DFT results

According to r2SCAN+rVV10, Ti(OiPr)4 adsorbed on amorphous Al2O3 with 7.2 F per nm² (coverage 0.45 per nm², intact) (remark: one small patch, and a learned potential made the glass; the surface is metastable, as it has a lower form; a bond of the surface opens) has a d_min(Ti_ads-O_surf) of 2.15 angstrom, a d_min(Ti_ads-F_surf) of 2.14 angstrom, a d_min(O_ads-Al_surf) of 1.79 angstrom, a largest Δr(Ti–O) upon adsorption of 0.291 angstrom, a largest Δr(C–O) upon adsorption of 0.063 angstrom and a largest change in carbon-carbon bond length on adsorption of -0.012 angstrom.